{"formula": "Cu6Mg6Sr6Ba3As4P8", "sg": "C2/m, monoclinic", "xc": "DFT-HSE06", "formation energy from the elements [eV atom⁻¹]": -1.00}
{"formula": "MoWB", "sg": "Fmmm, orthorhombic", "xc": "DFT-r2SCAN", "magnetization M [μB/atom]": 0.00}
{"formula": "ThPdSe2", "sg": "P2_1/c, monoclinic", "xc": "DFT-r2SCAN", "formation energy from the elements [eV atom⁻¹]": -1.51}
{"formula": "γ2-Al8Mn5", "sg": "R3m, rhombohedral", "xc": "DFT-r2SCAN", "mean formation energy of a set of vacancies [eV]": 0.56}